compound & symmetry & system & theory & remark & energy of substitution [eV] \\
\hline
CaAsSe3 & #1 & C replacing As (C_As) (site 1 of 2), 1 in 6 & DFT-HSE06 & doubtful: it includes the strain energy of another functional's geometry & 3.26 \\
Nb4N5 & #87 & O replacing N (O_N) (5-fold site), 1 in 20 & DFT-HSE06 & - & -1.84 \\
YSc3In2N6 & Pm & Pb substituting for In (site 2 of 2), 1 in 4 & DFT (LDA) & doubtful: it includes the strain energy of another functional's geometry & 2.65 \\
ZnAu2At4 & #111 & In replacing Zn (In_Zn), 1 in 4 & PET-MAD-S 1.6 (machine-learned potential) & - & 0.50 \\
Pd4SrSi & #51 & Y replacing Sr (Y_Sr), 1 in 4 & MS0 & doubtful: it includes the strain energy of another functional's geometry & -1.21 \\
Ga5In3P2As6 & #8 & Se replacing As (Se_As) (site 2 of 6), 1 in 18 & BEEF-vdW & doubtful & -0.08 \\
Si7CGe6 & #146 & Al replacing Si (Al_Si) (site 2 of 3), 1 in 14 & DFT (LDA) & doubtful: it includes the strain energy of another functional's geometry & 0.19 \\
NiNbSi & #129 & In replacing Si (In_Si), 1 in 8 & DFT-HSE06 & doubtful: it includes the strain energy of another functional's geometry & 3.18 \\
GeC & P3m1 & Ga substituting for Ge (site 5 of 5), 1 in 15 & DFT (LDA) & doubtful: it includes the strain energy of another functional's geometry & 0.88 \\
Mn5Si3 & #193 & Ga replacing Si (Ga_Si), 1 in 12 & DFT-HSE06 & doubtful: it includes the strain energy of another functional's geometry & -25.32 \\
CoPd2Ni & Cmmm & Mn substituting for Ni, 1 in 8 & PET-OMat-S (machine-learned potential) & - & -0.61 \\
SnGe4S2Te3 & #8 & Se replacing S (Se_S) (3-fold site), 1 in 6 & optB88-vdW & doubtful: it includes the strain energy of another functional's geometry & 0.43 \\